Calculated properties

compound	symmetry	functional	result
Pb2ZrTiO6	I4/m	MACE-MPA-0 (machine-learned potential)	formation energy -2.50 eV per atom
CuLi2F3	I4/mmm	GGA-PBE	computed band gap 0.00 eV